* (-111) facet of monoclinic HfO<sub>2</sub> hydroxylated to 2.3 terminal and 2.3 bridging OH sites per nm², band of the antisymmetric Mo-C stretch of C bonded to Mo and O (mixed with the skeletal bend at Mo bonded to five C and O; skeletal bend at C bonded to Mo and O; the lower in wavenumber of 2 such; one mode per cell) at the reacting site after the step Mo(CO)6 → Mo(CO)5* + CO, slab model with a cell area of 1.3 nm²: DFT (PBEsol) (remark: not checked against measurements; the product may have lower forms; rough, from few k-points) infrared intensity (per cell, summed over both in-plane directions) 21 km/mol